FePd3Pt12 (P4/mmm)
functional: r²SCAN
number of 3d electrons per iron atom in filled states: 6.3
band center ε_3d − EF of occupied Fe states: -4.12 eV
number of 4d electrons per palladium atom in filled states: 9.2
band center ε_4d − EF of occupied Pd states: -2.84 eV
number of 5d electrons per platinum atom in filled states: 8.9
band center ε_5d − EF of occupied Pt states: -3.40 eV

Y2Zn5Sn (Cmcm)
functional: r²SCAN
number of 5p electrons per tin atom in filled states: 3.6
band center ε_5p − EF of occupied Sn states: -2.52 eV

Fr2SnBi2 (Ibam)
functional: r2SCAN+rVV10
number of 5s electrons per tin atom in filled states: 1.4
tin 5s band centre (filled states only, valence band top at zero): -7.31 eV
number of 5p electrons per tin atom in filled states: 2.5
number of 6s electrons per bismuth atom in filled states: 1.8
bismuth 6s band centre (filled states only, valence band top at zero): -10.36 eV
number of 6p electrons per bismuth atom in filled states: 3.9

CsHgTe (Immm)
functional: r2SCAN+rVV10
number of 5p electrons per tellurium atom in filled states: 5.1
tellurium 5p band centre (filled states only, valence band top at zero): -1.86 eV

SrZnOS (Pbca)
functional: r²SCAN
number of 3d electrons per zinc atom in filled states: 9.9
zinc 3d band centre (filled states only, valence band top at zero): -5.18 eV
number of 2p electrons per oxygen atom in filled states: 5.4
oxygen 2p band centre (filled states only, valence band top at zero): -1.94 eV
number of 3p electrons per sulfur atom in filled states: 5.3
sulfur 3p band centre (filled states only, valence band top at zero): -1.55 eV

NbCoRhZn (F-43m)
functional: r²SCAN
number of 4d electrons per niobium atom in filled states: 4.4
band center ε_4d − EF of occupied Nb states: -3.04 eV
number of 3d electrons per cobalt atom in filled states: 7.8
band center ε_3d − EF of occupied Co states: -2.38 eV
number of 4d electrons per rhodium atom in filled states: 8.4
band center ε_4d − EF of occupied Rh states: -3.27 eV

Sc4IrAg3 (P4/mmm)
functional: r²SCAN
number of 3d electrons per scandium atom in filled states: 1.8
band center ε_3d − EF of occupied Sc states: -2.15 eV
number of 5d electrons per iridium atom in filled states: 8.2
band center ε_5d − EF of occupied Ir states: -3.13 eV
number of 4d electrons per silver atom in filled states: 9.7
band center ε_4d − EF of occupied Ag states: -5.36 eV

V3Ir3Pt2 (Immm)
functional: r²SCAN
number of 3d electrons per vanadium atom in filled states: 3.8
band center ε_3d − EF of occupied V states: -2.22 eV
number of 5d electrons per iridium atom in filled states: 7.9
band center ε_5d − EF of occupied Ir states: -3.56 eV
number of 5d electrons per platinum atom in filled states: 8.9
band center ε_5d − EF of occupied Pt states: -4.27 eV

Na2Eu(CO3)F3 (Pbca)
functional: r²SCAN
number of 5d electrons per europium atom in filled states: 1.0
europium 5d band centre (filled states only, valence band top at zero): -3.73 eV
number of 4f electrons per europium atom in filled states: 6.2
europium 4f band centre (filled states only, valence band top at zero): -0.78 eV
number of 2p electrons per carbon atom in filled states: 1.4
carbon 2p band centre (filled states only, valence band top at zero): -5.71 eV

Ni2VTe2Se (P2_1/m)
functional: r2SCAN+rVV10
number of 3d electrons per nickel atom in filled states: 8.9
band center ε_3d − EF of occupied Ni states: -2.13 eV
number of 3d electrons per vanadium atom in filled states: 3.9
band center ε_3d − EF of occupied V states: -2.03 eV
number of 5s electrons per tellurium atom in filled states: 1.8
band center ε_5s − EF of occupied Te states: -11.73 eV

MgAlCrS4 (Imma)
functional: r²SCAN
number of 3p electrons per aluminum atom in filled states: 1.6
number of 3d electrons per chromium atom in filled states: 4.6
chromium 3d band centre (filled states only, valence band top at zero): -2.00 eV
number of 3p electrons per sulfur atom in filled states: 4.9
sulfur 3p band centre (filled states only, valence band top at zero): -2.53 eV

Ba3BP3O12 (Ibca)
functional: r²SCAN
number of 5p electrons per barium atom in filled states: 5.9
barium 5p band centre (filled states only, valence band top at zero): -10.26 eV
number of 2p electrons per boron atom in filled states: 1.1
boron 2p band centre (filled states only, valence band top at zero): -7.19 eV
number of 3p electrons per phosphorus atom in filled states: 1.1
phosphorus 3p band centre (filled states only, valence band top at zero): -4.98 eV

LaCu4Sb3 (P4/mmm)
functional: r²SCAN
number of 5s electrons per antimony atom in filled states: 1.6
band center ε_5s − EF of occupied Sb states: -10.43 eV
number of 5p electrons per antimony atom in filled states: 3.9
band center ε_5p − EF of occupied Sb states: -4.00 eV

NaTlFeBr5 (C2/c)
functional: r2SCAN+U+rVV10
number of 6s electrons per thallium atom in filled states: 2.0
thallium 6s band centre (filled states only, valence band top at zero): -3.22 eV
number of 6p electrons per thallium atom in filled states: 0.8
number of 3d electrons per iron atom in filled states: 5.9
iron 3d band centre (filled states only, valence band top at zero): -5.81 eV
number of 4p electrons per bromine atom in filled states: 5.5

CaLaMnCrO6 (Pc)
functional: r2SCAN+U
number of 3d electrons per chromium atom in filled states: 4.1
chromium 3d band centre (filled states only, valence band top at zero): -2.53 eV
number of 2p electrons per oxygen atom in filled states: 5.0
oxygen 2p band centre (filled states only, valence band top at zero): -3.18 eV

V2Pd9In (P4/mmm)
functional: r²SCAN
number of 5p electrons per indium atom in filled states: 1.9
band center ε_5p − EF of occupied In states: -3.84 eV